First-principles data

Task: estimate the PBEsol ΔSCF on r²SCAN+rVV10 geometries result for an O atom (bonded to O and 2 Hf of the surface) of adsorbed atomic O on bare monoclinic HfO2(-111) (coverage 0.76 per nm²) (remark: its lab check passed, but had no case like this; less sure, as electrons probably drifted into a level that the hole pulls down).
Answer: O 1s core-level binding energy (CLBE, from the surface's pre-adsorption vacuum level, aligned to one measured peak) 537.83 eV and oxygen 1s core-electron binding energy shift (ΔCEBE) from the same level in the substrate 2.17 eV

Task: estimate the PBEsol ΔSCF on r²SCAN+rVV10 geometries result for a surface O atom (bonded to Si; accepting 2 H bonds from O; 0.2 Å below the adsorbate-free surface's top heavy atom) beside reacted Al(NMe2)3 (turned into C6H20AlN3 (with H2 from the slab, on O)) on hydroxylated α-quartz SiO2(0001) (9.7 geminal OH/nm²) (adsorbed at an areal density of 0.70/nm²) (remark: its lab check passed, but had no case like this; other products may be lower).
Answer: O 1s core-level binding energy (CLBE, from the surface's pre-adsorption vacuum level, aligned to one measured peak) 536.09 eV and oxygen 1s core-electron binding energy shift (ΔCEBE) from the same level in the substrate -1.89 eV